compound & system & method & remark & shortest distance from the molecule's O to the surface's Al [Å] & height of the precursor's Mo above the undisturbed layer's top heavy atom [Å] & net Bader charge of the adsorbed molecule [e] \\
\hline
amorphous Al2O3 surface bearing 7.2 OH groups per nm² & bis(acetylacetonato)dioxomolybdenum adsorbed on a full inhibitor layer of (dimethylamino)trimethylsilane (bound by SiMe3(NMe2) + H* → SiC3H9* + C2H7N; 2.7 per nm²), less one molecule per cell,, 1.11 nm² cell & r2SCAN+rVV10 & crowded by its periodic images; one patch of a glass that a learned potential made; the slab has a lower form & 1.96 & -1.6 & -0.04 \\